Calculations on K₂S₂ in P6̄2m with DFT-HSE06 yield a calculated bandgap energy of 2.57 eV.
With DFT-r2SCAN, we obtain for the (121) surface of Cu₄La₃Sn₄ in Immm a vacuum work function of 3.57 eV.
With DFT-r2SCAN, we obtain for B₂HfO₅ in P2₁/c a ρ of 6.85 g/cm^3, an energy relative to competing phases of -24 meV per atom and a cohesive energy of 7.16 eV per atom.
With DFT-r2SCAN, we obtain for GaKPo₂ in I4/mcm a formation energy of -0.66 eV per atom.
Calculations on Cd2SnSiAs4 in I-4 with DFT-HSE06 yield a calculated bandgap energy of 0.92 eV.
Calculations on Be₃O₄Zn in I4̄2m with DFT-HSE06 yield a calculated bandgap energy of 6.34 eV.
With DFT-HSE06, we obtain for Bi₈Br₁₂O₈Pd in C2/m a calculated bandgap energy of 1.16 eV.
Calculations on the (111) surface of PtSi₂ in Fm3̄m with PET-MAD, on structures that it relaxed and DFT didn't (remark: on (111), O next to Si, H to Pt and Si) yield a MLIP energy of adjacent coadsorbed H₂O fragments (MLIP-relaxed structures) of -0.75 eV.
Calculations on CaF₄Pd in I4/mcm with DFT-HSE06 yield a calculated direct band gap of 3.43 eV.
With DFT-r2SCAN, we obtain for the (001) surface of B₄Ir₄Lu in P4₂/nmc (remark: on the Lu side of (001), nearest to Ir and Lu) an E_ads(dissociated CH₄, adjacent fragments, r2SCAN) of 0.13 eV.
With DFT-r2SCAN, we obtain for the (102) surface of OsSc₂ in Pnma a vacuum work function of 3.19 eV.
Calculations on K₂S₃Sn in P1̄ with r²SCAN+rVV10 yield a shear modulus G of 9 GPa and a modulus of elasticity in tension of 24 GPa.